Crystal; Symmetry; Functional; Mean distance from Al to its 3 nearest neighbours [Å]; Mean distance from Ga to its 3 nearest neighbours [Å]
monoclinic In2AlGaN3As; #6; r2SCAN meta-GGA; 1.931; 2.033